## bare (110) face of RuAl, C atom (bonded to 2 H, C and Ru, and to Ru of the surface) of intact adsorbed (2,4-dimethylpentadienyl)(ethylcyclopentadienyl)ruthenium, at a coverage of 1.00/nm²
r2SCAN+rVV10 results
remark: partly dissociated, with a bond stretched by over 18%
C-H bond length (min): 1.09 angstrom
distance from C to its farthest bonded H neighbor: 1.20 angstrom
C-C bond distance: 1.43 angstrom
C–Ru bond length: 2.11 angstrom
distance from adsorbate C to the bonded surface Ru atom: 2.22 angstrom
perpendicular height above the outermost heavy atom of the adsorbate-free substrate: 2.4 angstrom

## titanium trialuminide in I4/mmm, sulfur trapped by the aluminum vacancy, minimum-energy Al position, S coordination: 4 Ti + 8 Al
r2SCAN results
smallest ħω of the three localized S modes in a rigid host lattice: 26 meV
intermediate ħω of the three localized S modes in a rigid host lattice: 32 meV
highest S vibrational frequency ħω in the rigid-lattice approximation: 32 meV